First-principles data

Compound; Space group; Case; Method; Remark; Result
ZrNi6Si4; P-6m2; -; AM05; doubtful: the average over energy may be far from the value at the Fermi level itself, and can even change the other way; density of states within about 0.4 eV of the Fermi level 0.501 states/eV per atom
9R-barium ruthenate; -; -; r2SCAN; doubtful: the average over energy may be far from the value at the Fermi level itself, and can even change the other way; density of states within about 0.4 eV of the Fermi level 0.589 states/eV per atom
Al₂Co₂Ge; #12; -; LDA; -; density of states within about 0.4 eV of the Fermi level 0.609 states/eV per atom
Cu₂CdO₃; #59; -; PBEsol; -; "density of states within about 0.4 eV of the Fermi level 0.292 states/eV per atom; highest zone-centre vibration of the computed cell 571.2 cm⁻¹"
GaInW₂O₈; #44; external pressure of 3 GPa; WC; -; density of states within about 0.4 eV of the Fermi level 0.442 states/eV per atom
VMo₄ZrN₆; #146; -; vdW-DF2; -; density of states within about 0.4 eV of the Fermi level 0.713 states/eV per atom
In₂Au; #225; -; rSCAN; -; density of states within about 0.4 eV of the Fermi level 0.320 states/eV per atom
Ti₅WC₆; #187; -; optB88-vdW; -; density of states within about 0.4 eV of the Fermi level 0.440 states/eV per atom
Sc6Li2CdGa3; Immm; -; r2SCAN; -; "density of states within about 0.4 eV of the Fermi level 0.699 states/eV per atom; highest zone-centre vibration of the computed cell 370.6 cm⁻¹; energy of mixing from Sc2CdGa and Sc2LiGa in the Fm-3m structure -7.933 meV/atom"
LaLuCo2Si2; Imma; -; rev-vdW-DF2; -; density of states within about 0.4 eV of the Fermi level 0.615 states/eV per atom
Co4Ni2Al5In; I4/mmm; -; AM05; -; density of states within about 0.4 eV of the Fermi level 0.575 states/eV per atom
In₂Pt; #225; -; LDA (VWN); doubtful; density of states within about 0.4 eV of the Fermi level 0.367 states/eV per atom
InAl₂Y₆Mg₃; #71; -; HSE06; -; "density of states within about 0.4 eV of the Fermi level 0.467 states/eV per atom; shear modulus (Hill average) 39.26 GPa; Young's modulus (Hill average) 95.62 GPa; highest zone-centre vibration of the computed cell 255.8 cm⁻¹; energy of mixing from MgY2Al and MgY2In in the Fm-3m structure -1.671 meV/atom; Poisson's ratio (Hill average) 0.218"
W3Zn2CdIn6; Fmmm; -; vdW-DF3-opt2; -; density of states within about 0.4 eV of the Fermi level 0.310 states/eV per atom
Mn₂SrP₂; #69; -; HSE06; -; "density of states within about 0.4 eV of the Fermi level 0.193 states/eV per atom; spin polarisation near the Fermi level -4.71 %; largest spin moment on one atom 4.432 μB"
Rh₆As₃P; #42; -; vdW-DF-cx; -; density of states within about 0.4 eV of the Fermi level 0.597 states/eV per atom